compound & space group & functional & remark & highest-frequency Γ mode without LO–TO splitting [cm-1] & measured \\
\hline
monoclinic La$_3$PtCu & C2/m & PET-MAD-S 1.6 (machine-learned potential) & without LO-TO splitting & 180 & - \\
orthorhombic Sr$_2$AgGa & Amm2 & DFT-PBEsol & without LO-TO splitting & 151 & - \\
tetragonal AgIn$_2$Sn$_2$ & I4mm & DFT-PBEsol & without LO-TO splitting & 112 & - \\
CaPtPdGa2 & P4/nmm & DFT-PBEsol & without LO-TO splitting & 233 & - \\
orthorhombic V$_5$MnRu$_6$ & Cmmm & PET-OMat-S (machine-learned potential) & not the ground state; without LO-TO splitting & 285 & - \\
monoclinic CoCu$_4$Al$_5$ & C2/m & SevenNet-0 (machine-learned potential) & without LO-TO splitting & 345 & - \\
orthorhombic Fe$_4$Ni$_5$ & Immm & DFT-r2SCAN & without LO-TO splitting & 309 & - \\
monoclinic YNbO$_4$ (yttrium niobate) & P2/c & MACE-MPA-0 (machine-learned potential) & without LO-TO splitting & 756 & YNbO4 (M fergusonite (monoclinic), C2/c): highest zone-centre phonon 815 cm⁻¹ (powder, Raman-active modes only, Raman spectroscopy) \\